DFT results

Formula	Space group	Case	Method	Remark	Effective mass of electrons [m0]	experiment
tetragonal ordered InP0.875Sb0.125	#115	-	DFT-LDA	doubtful: the gap is so narrow that the bands may be inverted	0.02	-
rhombohedral Y6WS12	#148	-	TASK	doubtful	1.08	-
BaZrTi2O7	C2	-	r2SCAN-L	-	2.26	-
CuCdAlS3	Cm	-	DFT (r2SCAN)	-	0.21	-
MgB4	Pnma	-	DFT (PBEsol)	-	0.45	-
trigonal BaAgAlF6	#149	-	HSEsol	-	0.60	-
monoclinic RbAlP	#12	-1.6% [010] uniaxial strain	DFT (r2SCAN)	-	0.49	-
SnTiO4	Cc	-	SCAN	-	3.95	-
triclinic C16H12N2O8PtS4	#2	P = 6 GPa	r2SCAN+rVV10	-	1.00	-
monoclinic C4H2N10O7	#7	P = 1.5 GPa	DFT-LDA	doubtful	5.22	-
orthorhombic carbon diselenide	#64	-	HSE06+D3	doubtful	1.49	-
Au3Cu3P2S8	P1	-	DFT (PBEsol)	-	0.68	-
Cs2TlCl5	I4mm	-	WC	-	0.73	-
hexagonal diamond Si	P63/mmc	+0.75% shear strain between [0001] and [1-100]	GFN1-xTB (tight binding)	doubtful	0.34	unstrained Si (phase not stated): electron mass = 0.19 m_e (light electrons (smaller of two masses))
trigonal Cd7BeS6Se2	#156	biaxially strained by +2% in the (11-20) plane, cell otherwise fixed	DFT (r2SCAN)	-	0.16	-
orthorhombic Pb2ZrSnO6	#25	biaxially strained by +2% in the (001) plane, cell otherwise fixed	hybrid DFT (HSE06)	-	0.37	-
skippenite (Bi2Se2Te)	R-3m	+3.6% uniaxial strain along [0001], other dimensions held	DFT-LDA	-	0.13	-
trigonal ordered In0.875Ga0.125Se0.5S0.5	#156	+1.5% [0001] uniaxial strain	rev-vdW-DF2	-	0.12	-
Pb6SiSe8	F-43m	-	hybrid DFT (HSE06)	-	0.40	-
rhombohedral C5N4	#161	P = 1 GPa	HLE17	doubtful	5.43	-
cubic neon	#225	-	HISS	-	0.77	Ne (solid, Fm-3m): electron mass = 0.5 m_e (from Wannier series of Xe impurity, impurity exciton spectra)
orthorhombic Cu2SiSe2S	#36	-	DFT (r2SCAN)	-	0.18	-
triclinic manganese hexafluorotitanate	#2	(010) biaxial strain, ε = -2%	hybrid DFT (HSE06)	doubtful	5.22	-
tetragonal Cs2K3AuO2Te	#115	at the lattice parameters of K3Rb2AuO2Te	TM	-	1.16	-